DFT results

Osmium at the titanium position (OsTi) in rutile TiO2 [P4_2/mnm] (charge +2, spin 1, about C2h symmetry, nucleus: Ti with 6 O at 1.92 to 2.01 Å, 3.6 Å from the atom with the most spin, mean of 2 alike) was studied in PBEsol on HSE06 geometries (remark: not checked against measurements), where its quadrupole coupling constant eQV_zz/h for titanium-47 equals -17.4 MHz. Within rev-vdW-DF2, HfCpNCl adsorbed on Hf/N-terminated HfN(100) is found to have a closest Hf(ads)–N(surf) contact of 2.21 Å, a minimum Hf(ads)-Hf(surf) bond distance of 3.00 Å, a closest Cl(ads)–Hf(surf) contact of 2.63 Å, a closest N(ads)–Hf(surf) contact of 1.98 Å, a max. Hf-C bond length (adsorbate) of 2.62 Å and a longest intra-adsorbate C-C bond length of 1.44 Å. A Zn atom (neighbours O at 1.90, 1.94, 2.01 and 2.04 Å; nearest metal In at 3.08 Å; 3.99 Å from the defect) at an O vacancy holding one H (charge 0; as H on metal; the missing O was bonded to 3 In; nearest metals In at 2.3 Å, In at 2.3 Å, In at 3.0 Å, Zn at 3.2 Å and Ga at 3.2 Å) in amorphous InGaZnO4 with a low mass density of 4.75 g cm⁻³ was studied in r2SCAN meta-GGA (remark: a learned potential made the glass; this form is never the stable one in HSE06), where its s-orbital spin population in the atom's PAW sphere equals 0.001 electrons, its p contribution to the atom's net spin in its projector augmented-wave (PAW) sphere equals 0.001 electrons and its d-orbital spin population in the atom's PAW sphere equals 0.003 electrons. Within optB88-vdW//rev-vdW-DF2, the net deposition reaction 5TiI4(g) + 23SiH3N(CH3)2(g) = Ti5Si3(s) + 23CH3NCH2(g) + 20SiH3I(g) + 16H2(g) (remark: this method missed its lab check, putting depositions too far uphill) is found to have a reaction energy (electronic) of 37.90 eV, a reaction Gibbs energy at 200 °C with all gaseous species at partial pressures of 1 bar of 13.32 eV, a reaction Gibbs energy at 300 °C with all gaseous species at partial pressures of 1 bar of 9.14 eV and a reaction Gibbs energy at 400 °C with all gaseous species at partial pressures of 1 bar of 4.94 eV. substitutional Zr at a site 2.4 Å below the Al(111) surface was studied in BEEF-vdW on rescaled rev-vdW-DF2 geometries (remark: the same calculation in rev-vdW-DF2 missed its lab check on pure metals), where its formation energy of substitutional Zr on the Al site (referenced to the elemental solids) equals -1.08 eV and its E_segr from a like site at 4.7 Å depth to this site (negative if exothermic) equals 0.24 eV. Within PBEsol on rescaled r2SCAN geometries, the phosphorus interstitial (P_i) in tetragonal Ti2N [P4_2/mnm] (P takes a site of N and pushes that atom out, under 1 bar each of PH3 and H2, if no compound forms) (remark: not checked against measurements; the lowest interstitial has a host atom off its site, which may take a high barrier to reach; in the undisturbed crystal it would dissolve less, bind to vacancies more strongly and perhaps move faster) is found to have a log10 of the phosphorus solubility (atoms per host atom) at 100 °C of -6.5 and a log10 of the phosphorus solubility (atoms per host atom) at 400 °C of -3.3. Within r2SCAN+rVV10, a surface Co atom (bonded to 9 Co, and to N of the adsorbate; 0.2 Å above the adsorbate-free surface's top heavy atom; one of 3 alike) beside adsorbed atomic N on clean (0001) surface of cobalt (coverage 1.19 per nm²) is found to have a smallest bond length d(Co–Co) of 2.43 Å, a maximum bond distance r_max(Co–Co) of 2.55 Å and a length of the Co-N bond to the adsorbed species of 1.78 Å. gaseous P(OtBu)2 (name: bis(tert-butoxo)phosphorus) was studied in ωB97M-V//ωB97X-D3(BJ) (remark: not checked against measurements), where its first adiabatic ionization energy equals 5.72 eV. Within HISS, Si on Ge's site next to interstitial H in diamond-cubic Ge [Fd-3m] (net spin 0 μB at charge +1 and 1 μB at charge 0) (remark: one charge is never the lowest (negative U); such values missed their lab check) is found to have an emission linewidth at 0 K for electron capture by the +1 charge state of 0.07 eV and a free-to-bound emission linewidth at 0 K (hole capture in charge state 0) of 0.10 eV. Within DD-PBE0 on HSE06 geometries, the carbon-strontium pair (CO–SrHf) in ordered Hf0.5Zr0.5O2 [Pc] (polar orthorhombic phase, Hf and Zr in alternate (001) planes, charge -1, spin 1/2, on the O site with 2 Hf and 1 Zr at a mean 2.11 Å, about C1 symmetry, nucleus: Hf with 7 O at 1.99 to 2.60 Å and 1 C at 2.17 Å, 2.17 Å from the atom with the most spin) (remark: the isotropic part lacks core polarization) is found to have a ¹⁷⁷Hf isotropic hyperfine parameter a_iso of 7.70 MHz and a ¹⁷⁷Hf anisotropic hyperfine parameter b (A∥ = a + 2b) of 3.39 MHz. Within r2SCAN meta-GGA, one impact of a neutral 25 eV Ar atom on β-Si3N4 (0001) with 6.0 NH2 and 6.0 NH per square nanometre, in which 6.0 NH2 per square nanometre have been exchanged for F (incident along the normal, on a line that passes 0.14 Å from H 0.7 Å above the top and 0.53 Å from N 0.2 Å below the top, slab at 0 K, at the moment of the greatest force on the projectile) (remark: not checked against measurements; one trajectory, not a mean) is found to have a potential energy with respect to the substrate at rest and the projectile at infinite separation of 11.62 eV. An O atom (bonded to 2 Ga and 1 Zn; 2.91 Å from the defect) at an O vacancy holding two H (charge 0; as two H on metals; the missing O was bonded to 1 Ga and 2 Zn; nearest metals Ga at 1.8 Å, Zn at 2.0 Å, Zn at 2.1 Å, Zn at 2.8 Å and Zn at 3.7 Å) in a-GaZnO (Ga:Zn = 1:1) was studied in r2SCAN meta-GGA (remark: such values missed their lab check; a learned potential made the glass), where its ¹⁷O quadrupole coupling constant (C_Q) equals 4.74 MHz and its quadrupole asymmetry parameter η equals 0.43. SiHCl3 coadsorbed with a pre-existing Cp adlayer (1.9 per nm²) on Ni/Si-terminated NiSi(111) (1.54 nm² cell) was studied in r2SCAN+rVV10//rev-vdW-DF2 (remark: the same calculation in rev-vdW-DF2 missed its lab check on clean surfaces), where its adsorbate binding energy (negative = attractive) equals -0.49 eV. Carbon at the oxygen position (CO) in rutile SnO2 [P4_2/mnm] (net spin 0 μB at charge +4 and 1 μB at charge +3, in a metastable form at charge +3) was studied in r2SCAN meta-GGA (remark: it has rearranged away from the named sites; one charge is never the lowest (negative U); the same atoms are lower as another defect; from an extrapolated curve; such barriers missed their lab check, and real ones can be far lower), where its classical electron capture barrier at charge +4 from the configuration coordinate diagram equals 0.01 eV, its Marcus barrier for electron capture in charge state +4 equals 0.02 eV and its Marcus activation energy for hole capture by the defect in charge state +3 equals 0.22 eV. scission of SiH3N(CH3)2* into N(CH3)2* and SiH3* on Si-terminated WSi2 (112) in its tetragonal form, precovered with 12.9 O atoms per nm² (1.24 nm² cell) was studied in harmonic transition-state theory on RPBE//rev-vdW-DF2 (remark: the surface itself rearranges; may include a further rebuilding of the surface; may be too fast, as any rise to the separated fragments isn't counted), where its log10(k1/s⁻¹), forward step, T = 200 °C equals -6.2, its log10(k1/s⁻¹), forward step, T = 300 °C equals -2.8, its log10(k1/s⁻¹), forward step, T = 400 °C equals -0.4 and its log₁₀ of the reaction probability per gas-surface collision at 300 °C, without blocking by the layer equals -21.6. The reaction GaCl(g) + NH2* → NH(GaHCl)* (insertion in a surface bond) at a surface In atom on otherwise hydrogen-covered InN(0001) surface (H on three top atoms in four, a neighbouring In bears H, 1.30 nm² cell) was studied in transition-state theory on r2SCAN+rVV10 (remark: not checked against measurements; other bonds change too; the surface rearranged as it relaxed), where its lg(r/s⁻¹) per free surface site, gas → TS, 1 Torr, 400 °C equals -3.8, its lg(r/s⁻¹) per free surface site, gas → TS, 1 Torr, 550 °C equals -2.7 and its lg(r/s⁻¹) per free surface site, gas → TS, 1 Torr, 700 °C equals -1.8. Within TASK on r2SCAN geometries, cubic ZnS (F-43m) with Ga at 3.12% of the Zn positions and a dopant density of 8.0 × 10²⁰ /cm³ (periodic array of neutral dopants, at the undoped r2SCAN lattice, no spin-orbit coupling) (remark: not checked against measurements) is found to have a calculated mean energy of the minority-spin Ga s level in the gap (above the valence band edge) of 3.81 eV, a calculated bottom of the minority-spin Ga s level in the gap (above the valence band edge) of 3.58 eV, a calculated top of the minority-spin Ga s level in the gap (above the valence band edge) of 3.86 eV, a filling of the minority-spin Ga s level in the gap of 0.0 % and a share on Ga of the minority-spin Ga s level in the gap of 43 %. The aluminum-tantalum pair (AlHf–TaHf) in baddeleyite-type HfO2 (charge -1, spin 1/2, about C1 symmetry, nucleus: Hf with 7 O at 2.04 to 2.27 Å, 3.45 Å from the atom with the most spin) was studied in r2SCAN on HSE06 geometries, where its spin-up minus spin-down electron count in the atom's Voronoi cell equals 0.009 electrons. Within r2SCAN meta-GGA, the recoil ejection of F from the surface of monolayer of MoS2, then modified (added F: 2.9 per nm²) (kick along the outward normal to the F atom, which has 1 F-Mo bond to the surface and is outermost, 1.40 nm² cell at 0 K) (remark: not checked against measurements) is found to have an E_removal (neutral F to infinite separation, unrelaxed) of 4.89 eV. Within RPBE//rev-vdW-DF2, the reaction CH3CH(CH3)OH* → CH3C(CH3)OH* + H* on Rh(111) precovered with 1.9 acac per nm² (1.57 nm² cell, acac: acetylacetonate) (remark: the barrier may be too high, as the path starts above the reactants' lowest state; any barrier to entering the layer is left out) is found to have an ETS − E(gas-phase reactant) of 1.66 eV. Within LAK on r2SCAN geometries, an O atom (bonded to 2 In and 1 Ga; 3.79 Å from the defect) at an O vacancy holding two H (charge +2; as one H on metal and a hydroxyl; the missing O was bonded to 1 Ga and 2 Zn; nearest metals Ga at 1.9 Å, Zn at 2.0 Å, Zn at 2.5 Å, Ga at 3.3 Å and Zn at 3.4 Å) in amorphous 1:1:2 indium-gallium-zinc oxide (remark: such values missed their lab check; a learned potential made the glass) is found to have a ¹⁷O quadrupole coupling constant (C_Q) of 4.77 MHz. Within r2SCAN+rVV10//rev-vdW-DF2, the reaction Ir(CH2CHCHCH2)(Cp)* → Ir(CH2CHCCH2)(Cp)* + H* on Ir(111) precovered with 1.9 (Cp) per nm² (1.61 nm² cell) (remark: the same calculation in rev-vdW-DF2 missed its lab check on clean surfaces' barriers; the layer has a lower arrangement that the search missed) is found to have an activation energy from the adsorbed reactant of 0.22 eV. Magnesium at the aluminum position (MgAl) in theta-Al2O3 (charge +1, spin 1, on the Al site with 6 O at a mean 1.93 Å, about Cs symmetry, nucleus: O with 2 Al at 1.73 Å and 1 Mg at 1.94 Å, 2.82 Å from the atom with the most spin) was studied in r2SCAN on HSE06 geometries, where its ¹⁷O quadrupole coupling constant equals 2.41 MHz and its spin-up minus spin-down electron count in the atom's Voronoi cell equals 0.077 electrons. gaseous Cu(OH)(iPr-amd) (name: (N,N'-diisopropylacetamidinato)(hydroxo)copper) was studied in B2GP-PLYP-D3(BJ)//ωB97X-D3(BJ) (remark: not checked against measurements), where its vertical IP equals 7.64 eV, its first adiabatic ionization energy equals 7.39 eV and its anion VDE (rearranged anion structure) equals 3.15 eV.